Computed values

| compound | symmetry | functional | E_f [eV per atom] |
|---|---|---|---|
| BaInSn | P63/mmc | r2SCAN meta-GGA | -0.70 |
| La2MgIn8 | P4/mmm | r2SCAN meta-GGA | -0.44 |
| Ga₃Zn₂Nd₂ | Cmcm | r2SCAN meta-GGA | -0.65 |
| GaNb₄C₂ | Cmcm | r2SCAN meta-GGA | -0.59 |